Crystal, Case, Method, Remark, Ir 4f7/2 core-level binding energy relative to EF (calibrated against one experimental peak) [eV], Ir 4f7/2 core-level shift with respect to the substrate line [eV]
pristine Ir(111), "surface Ir atom (bonded to 9 Ir, and to N of the adsorbate; 0.2 Å above the adsorbate-free surface's top heavy atom; one of 2 alike) beside intact adsorbed Hf(NMe2)4, surface coverage 0.98 nm⁻²", RPBE ΔSCF on r²SCAN+rVV10 geometries, "its lab check passed, but had no case like this", 60.68, -0.13